Computed values

TASK run on interstitial O near the a-HfO2/a-In3GaZn2O8 interface, 4.3 Å into the amorphous In3GaZn2O8 from interface 2, bonded to 1 In + 2 O at charge +2, bonded to 3 In + 1 Zn at charge -2 (remark: one site in one model; shallow levels aren't counted; includes a wider rearrangement of the stack) finished: most stable defect charge state with the Fermi energy at the amorphous In3GaZn2O8 valence-band edge = 0.00 e, stable charge state at the CBM of amorphous In3GaZn2O8 = -2 e